First-principles data

- AgBiO2 (C2/m): DFT (r2SCAN) (remark: doubtful: it includes the strain energy of another functional's geometry) energy relative to the P4mm phase -178.8 meV/atom
- tausonite (SrTiO3): WC (remark: doubtful: it includes the strain energy of another functional's geometry) energy relative to the P4mm phase 0.21 meV/atom
- cubic perovskite PbTiO3, relaxed from Pmmm: DFT (PBEsol) energy relative to the P4mm phase 15.93 meV/atom
- Ba2ZrTiO6 (Fm-3m): DFT (PBE) (remark: doubtful: it includes the strain energy of another functional's geometry) energy relative to the P4mm phase 3.77 meV/atom
- rhombohedral BaTiO3: DFT (LDA) (remark: doubtful: it includes the strain energy of another functional's geometry) energy relative to the P4mm phase -0.14 meV/atom